First-principles data

Task: estimate the r²SCAN molecular dynamics result for one impact of a neutral 15 eV Ar atom on monolayer of WSe2 (incident along the normal, aimed at a point 0.1 Å from the highest W atom, on a line that passes 1.84 Å from Se at the top and 1.87 Å from Se at the top, slab at 0 K) (remark: not checked against measurements; one trajectory, not a mean).
Answer: kinetic energy E_k of Ar after scattering from the surface 5.21 eV, energy ratio E_1/E_0 of the scattered Ar projectile 34.7 %, angle of emergence of the backscattered Ar from the normal 0 deg and angle through which the reflected Ar projectile is deflected from its original direction 180 deg

Task: estimate the r²SCAN molecular dynamics result for one impact of a neutral 15 eV Ar atom on clean TiN(100) (impinging along the normal, 0.1 Å off the middle of the widest gap between top atoms, lateral distances 1.40 Å and 1.58 Å to two N atoms at the top, 0 K slab) (remark: not checked against measurements; one trajectory, not a mean).
Answer: kinetic energy E_k of Ar after scattering from the surface 4.09 eV, energy ratio E_1/E_0 of the scattered Ar projectile 27.2 %, angle of emergence of the backscattered Ar from the normal 1 deg and angle through which the reflected Ar projectile is deflected from its original direction 179 deg

Task: estimate the r²SCAN molecular dynamics result for one impact of a neutral 50 eV Ar atom on bromine-terminated silicon (100) in the 2×1 reconstruction (one Br at each end of every dimer) (incident at 55° from the normal, on a line that passes 1.80 Å from Br 2.1 Å above the top and 1.84 Å from Br 2.1 Å above the top, slab at 0 K) (remark: not checked against measurements; one trajectory, not a mean).
Answer: kinetic energy E_k of Ar after scattering from the surface 13.93 eV, energy ratio E_1/E_0 of the scattered Ar projectile 27.9 %, angle of emergence of the backscattered Ar from the normal 58 deg and angle through which the reflected Ar projectile is deflected from its original direction 67 deg